Simulation summary

formula & symmetry & case & functional & remark & IP [eV] \\
\hline
InGa$_5$Se$_5$S & Cm & nanosheet, 2-layer stack & r²SCAN+D3(BJ) & doubtful & 5.63 \\